Computed values

PBEsol on HSE06 geometries predicts that Mg_Si-O_i in 4H-SiC (4H polytype, charge +1, spin 1/2, on the quasi-cubic site of Si, about C1 symmetry, nucleus: O with 1 C at 1.31 Å, 1 Si at 1.70 Å and 1 Mg at 1.99 Å, part of the defect, 2.96 Å from the atom with the most spin) has a ¹⁷O nuclear quadrupole coupling e²Qq/h of 8.72 MHz and an integrated spin magnetization in the atom's Voronoi volume of 0.002 electrons.